Calculated properties

We ran r²SCAN+rVV10 on a C atom (in C2H6N; bonded to 3 H and N; one of 2 alike) of reacted Sn(NMe2)4 (split into C6H18N3Sn (on Ge) and C2H6N (on Ge)) on clean Ge(100)-p(2×2) surface with asymmetric dimers (coverage 0.78 per nm²) (remark: other products may be lower) and found that its distance from C to its nearest bonded H neighbour is 1.09 Å, its largest bonded C–H distance is 1.10 Å, its C–N bond length is 1.45 Å and its vertical distance above the highest heavy atom of the adsorbate-free surface is 1.8 Å.
When a C atom (in C2H5Zn; bonded to 3 H and C) of reacted ZnEt2 (split into C2H5Zn (on Ge) and C2H5 (on Si)) on (100)-oriented Si<sub>0.5</sub>Ge<sub>0.5</sub> with a bare surface (tilted dimers, p(2×2) superstructure) (coverage 0.82 per nm²) is calculated with r²SCAN+rVV10 (remark: one random arrangement of the alloy; other products may be lower), the distance from C to its nearest bonded H neighbour is 1.09 Å, the largest bonded C–H distance is 1.10 Å, the d(C–C) is 1.53 Å and the vertical distance above the highest heavy atom of the adsorbate-free surface is 2.2 Å.
We ran r²SCAN+rVV10 on a C atom (in C6H17HfN2S; bonded to 3 H and N; one of 2 alike) of the adsorbed product of the step O-Hf(NEtMe)3* + H2S → O-Hf(NEtMe)2(SH)* + HNEtMe (earlier: Hf(NEtMe)4 binds at O-H and loses NEtMe as HNEtMe) on α-cristobalite SiO2(101) with 4.9 single silanols per nm² (coverage 0.61 per nm²) (remark: the product may have lower forms) and found that its distance from C to its nearest bonded H neighbour is 1.09 Å, its largest bonded C–H distance is 1.10 Å, its C–N bond length is 1.45 Å and its vertical distance above the highest heavy atom of the adsorbate-free surface is 3.9 Å.
When a C atom (bonded to 3 H and C) of intact adsorbed EtI on clean W(110) surface (coverage 0.88 per nm²) is calculated with r²SCAN+rVV10 (remark: at best metastable, as a reacted form is lower), the distance from C to its nearest bonded H neighbour is 1.09 Å, the largest bonded C–H distance is 1.10 Å, the d(C–C) is 1.50 Å and the vertical distance above the highest heavy atom of the adsorbate-free surface is 3.8 Å.